With PBE0-D3(BJ), we obtain for the gas-phase reaction PMe2(SiH3) → PMe2 + SiH3 a P-Si distance to the leaving ligand in the reactant of 2.246 Å, a total Wiberg-Mayer bond order to the leaving ligand of 0.99, a relaxed force constant of the bond that breaks of 191 N/m, a Bader charge on the leaving ligand in the reactant of 0.52 e and an electronic dissociation energy to unrelaxed fragments of 291 kJ/mol.